{"compound": "monoclinic Na4Cr5O10", "space_group": "C2/m", "method": "r2SCAN+U", "D_calc [g cm⁻³]": 4.21}
{"compound": "monoclinic HfGeO4", "space_group": "C2", "method": "DFT-r2SCAN", "shear modulus of elasticity [GPa]": 86, "Young modulus [GPa]": 229}
{"compound": "orthorhombic Zn2Ta3O5N3", "space_group": "Cmc2_1", "method": "DFT-PBEsol", "cell volume per atom [Å³ per atom]": 11.8}
{"compound": "tetragonal Ba3SiTeSe4", "space_group": "P4/ncc", "method": "DFT-HSE06", "calculated bandgap [eV]": 2.56}
{"compound": "trigonal Cs2Sc4S5", "space_group": "P-3m1", "method": "r2SCAN+rVV10", "cell volume per atom [Å³ per atom]": 24.2}
{"compound": "orthorhombic Mg2CdZn2S5", "space_group": "Pmm2", "method": "DFT-r2SCAN", "E_form [eV per atom]": -1.20}
{"compound": "trigonal Mg4GeBiI", "space_group": "P-3m1", "method": "r2SCAN+rVV10", "vacuum-level shift from one side of a freestanding layer to the other [eV]": 0.00}
{"compound": "Al3SbI6", "space_group": "Cm", "method": "r2SCAN+rVV10", "net magnetization [μB per atom]": 0.00}
{"compound": "hexagonal AcRh", "space_group": "P6_3/mmc", "method": "DFT-r2SCAN", "cell volume per atom [Å³ per atom]": 27.2}
{"compound": "trigonal RhCu3H", "space_group": "P3m1", "method": "DFT-r2SCAN", "D_calc [g cm⁻³]": 9.48, "decomposition energy ΔEd (compound minus competing phases) [meV/atom]": 30, "atomization energy per atom [eV per atom]": 3.88, "electronic density of states at the Fermi level N(EF) [per eV per atom]": 0.35}
{"compound": "ScSCl", "space_group": "Pmmn", "method": "r2SCAN+rVV10", "net magnetization [μB per atom]": 0.00}
{"compound": "inverse spinel CuFe2O4", "space_group": "Imma", "method": "DFT-r2SCAN", "K0 [GPa]": 179}
{"compound": "monoclinic RaCO3", "space_group": "P2_1/m", "method": "r2SCAN+rVV10", "E_form [eV per atom]": -2.41}
{"compound": "cubic Ni4Zn3Ge", "space_group": "Im-3m", "method": "DFT-r2SCAN", "E_form [eV per atom]": -0.24}
{"compound": "tetragonal Hf5Re3Hg3", "space_group": "P4/mmm", "method": "DFT-r2SCAN", "E_form [eV per atom]": -0.29}
{"compound": "anatase TiO2", "space_group": "I4_1/amd", "method": "DFT-r2SCAN", "electronic dielectric constant used for the polaron calculation": 6.01, "static dielectric constant used in the polaron calculation": 47.0, "average LO phonon energy [meV]": 97}